## YLiP2Se6 [R3]
r2SCAN+D4 results
net magnetization: 0.00 μ_B/atom